Calculated properties

hybrid DFT (HSE06) predicts that a Hf atom (bonded to 6 O at 2.00 to 2.67 Å and 1 H at 2.15 Å; bonded to the added H; 1.2 Å into the monoclinic HfO2 from the interface) at an O vacancy with added 2 H (charge +2; 0.1 Å into the monoclinic HfO2 from the interface) in a stack of interface model of monoclinic HfO<sub>2</sub>(001) on a-SiO<sub>2</sub> (remark: one small model of the interface) has a ground-state intrinsic atomic orbital (IAO) charge on the hafnium atom of 1.53 e.